transition-state theory on r2SCAN+rVV10 gives the reaction OH* + Hacac → acac* + H2O (Hacac = acetylacetone (enol)) on β-Si₃N₄(0001) with 6.0 OH/nm² and 6.0 NH/nm² (1.50 nm² cell, gas at 10 Pa) (remark: this method missed its lab check on sticking probabilities; the slab has a lower form) a log10 of the net rate per site in s⁻¹ at 150 °C, ignoring competing reactions of -17.5, a log10 of the net rate per site in s⁻¹ at 250 °C, ignoring competing reactions of -14.5, a log10 of the net rate per site in s⁻¹ at 350 °C, ignoring competing reactions of -12.4 and a log10 of the net rate per site in s⁻¹ at 450 °C, ignoring competing reactions of -10.8.

transition-state theory on optB88-vdW//r2SCAN+rVV10 gives the reaction Ru(cymene)(chd) → Ru(cymene)* + chd* (Ru(cymene)(chd) = (1,3-cyclohexadiene)(p-cymene)ruthenium) at a full inhibitor layer of butanethiol (bound by BuSH → C4H9S* + ½ H2; 5.7 per nm²), less one molecule per cell, on clean (0001) surface of ruthenium (1.57 nm² cell, gas at 10 Pa) (remark: not checked against measurements; from a constrained structure, not a true saddle; the final products' energy is unknown; with estimated vibrations) a log10 of the net rate per site in s⁻¹ at 150 °C, ignoring competing reactions of -63.3, a log10 of the net rate per site in s⁻¹ at 250 °C, ignoring competing reactions of -51.7 and a log10 of the net rate per site in s⁻¹ at 350 °C, ignoring competing reactions of -43.9.